Computed values

formula & space group & system & theory & calculated E_gap [eV] & measured \\
\hline
Ba2SH2 & P-3m1 & 3 GPa & HSE06 & 3.01 & - \\
BiIn2Ni4Ti4Sb & I-4 & - & GW (G0W0 from r2SCAN) & 0.79 & - \\
potassium fluoroselenite & P21/m & +1.6% strain applied along the [100] axis & HSE06 & 5.20 & - \\
AgRb2Cs3Sb2 & R-3m & - & HISS & 1.70 & - \\
WFr2OCl5 & I4mm & (001) plane strained biaxially by +2% & SG4 & 0.00 & - \\
ordered Sn0.5Ge1.5C & P3m1 & (0001) plane strained biaxially by +0.8% & HSE06 & 0.00 & - \\
Al2GaInN4 & Pmm2 & - & HSE06 & 2.98 & - \\
Ga2LuYTe6 & Cm & - & vdW-DF-cx & 0.32 & - \\
hafnium disulfide & R-3m & 0.5 GPa & evGW0@PBEsol & 1.94 & HfS2 (P-3m1): band gap = 1.96 eV (n-type) \\
In3Hg2CdSb3S3 & Cm & - & LDA & 0.00 & - \\
Mn2GaSi & Cmmm & - & HSE06 & 0.00 & - \\
In3Al3As5Sb & Cm & - & r²SCAN & 0.91 & - \\